Computed values

Crystal; Symmetry; Functional; Remark; Result
monoclinic Ag2SiTe3; #9; r2SCAN with spin–orbit coupling; The undoped crystal's own electrons and holes change the coefficient by 10 μV/K or more up to 10¹⁸ per cm³ at 600 K and up to 10¹⁹ at 900 K, and the second set's often at heavier doping and lower temperature too. Those values hang on the gap, and on giving electrons and holes the same relaxation time. r2SCAN usually makes a gap too narrow. HSE06 gives these bands a gap of 0.94 eV; "intrinsic carrier concentration at room temperature 4.3e+13 per cm³; intrinsic carrier concentration at 600 K 5.8e+16 per cm³; intrinsic carrier concentration at 900 K 1.3e+18 per cm³"
monoclinic CaP2; #14; HSE06 with spin–orbit coupling; -; intrinsic carrier concentration at 900 K 1.1e+16 per cm³
rock salt yttrium antimonide; -; HSE06 with spin–orbit coupling; -; "intrinsic carrier concentration at room temperature 3.9e+20 per cm³; intrinsic carrier concentration at 600 K 4e+20 per cm³; intrinsic carrier concentration at 900 K 4.2e+20 per cm³"
orthorhombic CuErSrS3; #63; r2SCAN with spin–orbit coupling; -; intrinsic carrier concentration at 900 K 7.1e+15 per cm³
tetragonal SnZn2SiP4; #82; r2SCAN with spin–orbit coupling; -; intrinsic carrier concentration at 900 K 1e+16 per cm³
rhombohedral Bi2GeTe4; #166; HSE06 with spin–orbit coupling; -; "intrinsic carrier concentration at room temperature 3.6e+17 per cm³; intrinsic carrier concentration at 600 K 5e+18 per cm³; intrinsic carrier concentration at 900 K 2e+19 per cm³"
orthorhombic GaSbS3; #62; r2SCAN with spin–orbit coupling; -; intrinsic carrier concentration at 900 K 8.7e+15 per cm³
monoclinic ScAg5F8; #5; r2SCAN with spin–orbit coupling; "The undoped crystal's own electrons and holes change the coefficient by 10 μV/K or more up to 10¹⁹ per cm³ at 900 K, and the second set's often at heavier doping and lower temperature too. Those values, of which some even have their sign reversed, hang on the gap, and on giving electrons and holes the same relaxation time. r2SCAN usually makes a gap too narrow. HSE06 gives these bands a gap of 2.71 eV; The holes are so heavy that they may hop rather than move in bands, which the calculation assumes"; intrinsic carrier concentration at 900 K 1.4e+17 per cm³
tetragonal GaInSb2; #122; HSE06 with spin–orbit coupling; -; "intrinsic carrier concentration at room temperature 4.6e+14 per cm³; intrinsic carrier concentration at 600 K 6.8e+16 per cm³; intrinsic carrier concentration at 900 K 5.7e+17 per cm³"
hexagonal calcium hydride; -; r2SCAN with spin–orbit coupling; -; "intrinsic carrier concentration at 600 K 1.1e+15 per cm³; intrinsic carrier concentration at 900 K 7.4e+16 per cm³"
tetragonal Sr5Ge3; #140; r2SCAN with spin–orbit coupling; The undoped crystal's own electrons and holes change the coefficient by 10 μV/K or more up to 10²¹ per cm³ at 300 K, up to 10²¹ at 600 K and up to 10²¹ at 900 K, and the second set's often at heavier doping and lower temperature too. Those values, of which some even have their sign reversed, hang on the overlap, and on giving electrons and holes the same relaxation time. r2SCAN can close a real gap. HSE06 gives these bands no gap; "intrinsic carrier concentration at room temperature 3e+20 per cm³; intrinsic carrier concentration at 600 K 3.9e+20 per cm³; intrinsic carrier concentration at 900 K 5.3e+20 per cm³"
Hg4Se3S; Pmn21; HSE06 with spin–orbit coupling; -; "intrinsic carrier concentration at room temperature 6.9e+17 per cm³; intrinsic carrier concentration at 600 K 2.8e+18 per cm³; intrinsic carrier concentration at 900 K 6.8e+18 per cm³"